Task: estimate the r²SCAN result for tetragonal Fe2Sn3 (P-4c2, #116).
Answer: Fe 3d projected DOS at the Fermi level (states/eV per Fe atom) 0.16, Sn 5s projected DOS at the Fermi level (states/eV per Sn atom) 0.007 and Sn 5p projected DOS at the Fermi level (states/eV per Sn atom) 0.029

Q: What does r²SCAN give for FeCo3Al4 (P4/mmm)?
A: The Fe 3d projected DOS at the Fermi level (states/eV per Fe atom) is 0.53, the Co 3d projected DOS at the Fermi level (states/eV per Co atom) is 0.23 and the Al 3p projected DOS at the Fermi level (states/eV per Al atom) is 0.087.

Task: estimate the r²SCAN result for tetragonal Ti2Zn3 (I4/mmm, #139).
Answer: Ti 3d projected DOS at the Fermi level (states/eV per Ti atom) 0.70 and Zn 3d projected DOS at the Fermi level (states/eV per Zn atom) 0.011

Q: What does r²SCAN give for Pd13In5 (C2/m)?
A: The Pd 4d projected DOS at the Fermi level (states/eV per Pd atom) is 0.20, the In 5s projected DOS at the Fermi level (states/eV per In atom) is 0.086 and the In 5p projected DOS at the Fermi level (states/eV per In atom) is 0.20.

Task: estimate the r²SCAN result for orthorhombic LaCrZr2N4 (Cmcm, #63).
Answer: La 5d projected DOS at the Fermi level (states/eV per La atom) 0.16, La 4f projected DOS at the Fermi level (states/eV per La atom) 0.082, Cr 3d projected DOS at the Fermi level (states/eV per Cr atom) 0.65, Zr 4d projected DOS at the Fermi level (states/eV per Zr atom) 0.35 and N 2p projected DOS at the Fermi level (states/eV per N atom) 0.080

Q: What does r²SCAN give for HfTiNi (Cmcm)?
A: The Hf 5d projected DOS at the Fermi level (states/eV per Hf atom) is 0.52, the Ti 3d projected DOS at the Fermi level (states/eV per Ti atom) is 0.87 and the Ni 3d projected DOS at the Fermi level (states/eV per Ni atom) is 0.44.

Task: estimate the r²SCAN result for Ru2NbGe (I4/mmm).
Answer: Ru 4d projected DOS at the Fermi level (states/eV per Ru atom) 0.46, Nb 4d projected DOS at the Fermi level (states/eV per Nb atom) 0.44, Ge 4s projected DOS at the Fermi level (states/eV per Ge atom) 0.026 and Ge 4p projected DOS at the Fermi level (states/eV per Ge atom) 0.14

Q: What does r²SCAN give for monoclinic Ti6GeC3 (P21/m, #11)?
A: The Ti 3d projected DOS at the Fermi level (states/eV per Ti atom) is 0.83, the Ge 4s projected DOS at the Fermi level (states/eV per Ge atom) is 0.012, the Ge 4p projected DOS at the Fermi level (states/eV per Ge atom) is 0.16 and the C 2p projected DOS at the Fermi level (states/eV per C atom) is 0.066.

Q: What does r²SCAN give for cubic TiAl28 (I-43m, #217)?
A: The Ti 3d projected DOS at the Fermi level (states/eV per Ti atom) is 2.02 and the Al 3p projected DOS at the Fermi level (states/eV per Al atom) is 0.29.

Q: What does r²SCAN give for hexagonal Hf6NiSn2 (P-62m, #189)?
A: The Hf 5d projected DOS at the Fermi level (states/eV per Hf atom) is 0.76, the Ni 3d projected DOS at the Fermi level (states/eV per Ni atom) is 0.35, the Sn 5s projected DOS at the Fermi level (states/eV per Sn atom) is 0.009 and the Sn 5p projected DOS at the Fermi level (states/eV per Sn atom) is 0.19.

Task: estimate the r2SCAN+rVV10 result for monoclinic Cu3TeS (P21/m, #11).
Answer: Cu 3d projected DOS at the Fermi level (states/eV per Cu atom) 0.36, Te 5s projected DOS at the Fermi level (states/eV per Te atom) 0.016, Te 5p projected DOS at the Fermi level (states/eV per Te atom) 0.90 and S 3p projected DOS at the Fermi level (states/eV per S atom) 0.63

Task: estimate the r²SCAN result for orthorhombic Ba2Ag2Au3 (Cmcm, #63).
Answer: Ba 5d projected DOS at the Fermi level (states/eV per Ba atom) 0.39, Ag 4d projected DOS at the Fermi level (states/eV per Ag atom) 0.023 and Au 5d projected DOS at the Fermi level (states/eV per Au atom) 0.029

Task: estimate the r²SCAN result for orthorhombic MnPd3Ge2 (Pnma, #62).
Answer: Mn 3d projected DOS at the Fermi level (states/eV per Mn atom) 0.37, Pd 4d projected DOS at the Fermi level (states/eV per Pd atom) 0.17, Ge 4s projected DOS at the Fermi level (states/eV per Ge atom) 0.050 and Ge 4p projected DOS at the Fermi level (states/eV per Ge atom) 0.29

Task: estimate the r2SCAN+U result for tetragonal Sr3LaV4O12 (I4/m, #87).
Answer: Sr 4d projected DOS at the Fermi level (states/eV per Sr atom) 0.007, La 5d projected DOS at the Fermi level (states/eV per La atom) 0.008, La 4f projected DOS at the Fermi level (states/eV per La atom) 0.005, V 3d projected DOS at the Fermi level (states/eV per V atom) 0.29 and O 2p projected DOS at the Fermi level (states/eV per O atom) 0.028

Q: What does r²SCAN give for cubic ZrTiCu2 (Fm-3m, #225)?
A: The Zr 4d projected DOS at the Fermi level (states/eV per Zr atom) is 0.71, the Ti 3d projected DOS at the Fermi level (states/eV per Ti atom) is 0.57 and the Cu 3d projected DOS at the Fermi level (states/eV per Cu atom) is 0.095.

Task: estimate the r²SCAN result for TmFe4Al8 (I4/mmm).
Answer: Tm 5d projected DOS at the Fermi level (states/eV per Tm atom) 0.49, Fe 3d projected DOS at the Fermi level (states/eV per Fe atom) 0.86 and Al 3p projected DOS at the Fermi level (states/eV per Al atom) 0.18

Q: What does r2SCAN+rVV10 give for tetragonal Au2InGaSe4 (I-4, #82)?
A: The Au 5d projected DOS at the Fermi level (states/eV per Au atom) is 0.009, the In 5s projected DOS at the Fermi level (states/eV per In atom) is 0.00, the In 5p projected DOS at the Fermi level (states/eV per In atom) is 0.00, the Ga 4s projected DOS at the Fermi level (states/eV per Ga atom) is 0.00, the Ga 4p projected DOS at the Fermi level (states/eV per Ga atom) is 0.001 and the Se 4p projected DOS at the Fermi level (states/eV per Se atom) is 0.009.

Task: estimate the r²SCAN result for tetragonal ZrFe4As2 (P42/mnm, #136).
Answer: Zr 4d projected DOS at the Fermi level (states/eV per Zr atom) 0.55, Fe 3d projected DOS at the Fermi level (states/eV per Fe atom) 0.73, As 4s projected DOS at the Fermi level (states/eV per As atom) 0.017 and As 4p projected DOS at the Fermi level (states/eV per As atom) 0.11

Task: estimate the r²SCAN result for Y2Zn2InAl (Cm).
Answer: Y 4d projected DOS at the Fermi level (states/eV per Y atom) 0.96, Zn 3d projected DOS at the Fermi level (states/eV per Zn atom) 0.014, In 5s projected DOS at the Fermi level (states/eV per In atom) 0.009, In 5p projected DOS at the Fermi level (states/eV per In atom) 0.23 and Al 3p projected DOS at the Fermi level (states/eV per Al atom) 0.26

Q: What does r²SCAN give for FeRhPdPt (I-4m2)?
A: The Fe 3d projected DOS at the Fermi level (states/eV per Fe atom) is 0.37, the Rh 4d projected DOS at the Fermi level (states/eV per Rh atom) is 0.77, the Pd 4d projected DOS at the Fermi level (states/eV per Pd atom) is 0.30 and the Pt 5d projected DOS at the Fermi level (states/eV per Pt atom) is 0.35.

Q: What does r²SCAN give for FeRh3Ga2 (P-3m1)?
A: The Fe 3d projected DOS at the Fermi level (states/eV per Fe atom) is 1.07, the Rh 4d projected DOS at the Fermi level (states/eV per Rh atom) is 0.61, the Ga 4s projected DOS at the Fermi level (states/eV per Ga atom) is 0.015 and the Ga 4p projected DOS at the Fermi level (states/eV per Ga atom) is 0.11.

Task: estimate the r²SCAN result for orthorhombic PrNi2In (Pmma, #51).
Answer: Pr 5d projected DOS at the Fermi level (states/eV per Pr atom) 0.60, Ni 3d projected DOS at the Fermi level (states/eV per Ni atom) 0.49, In 5s projected DOS at the Fermi level (states/eV per In atom) 0.036 and In 5p projected DOS at the Fermi level (states/eV per In atom) 0.33

Q: What does r2SCAN+U+rVV10 give for rhombohedral CsAgMn2I8 (R-3, #148)?
A: The Ag 4d projected DOS at the Fermi level (states/eV per Ag atom) is 0.36, the Mn 3d projected DOS at the Fermi level (states/eV per Mn atom) is 0.16 and the I 5p projected DOS at the Fermi level (states/eV per I atom) is 0.73.

Task: estimate the r²SCAN result for tetragonal ZrTi2Ga (P4/mmm, #123).
Answer: Zr 4d projected DOS at the Fermi level (states/eV per Zr atom) 0.65, Ti 3d projected DOS at the Fermi level (states/eV per Ti atom) 0.64, Ga 4s projected DOS at the Fermi level (states/eV per Ga atom) 0.008 and Ga 4p projected DOS at the Fermi level (states/eV per Ga atom) 0.18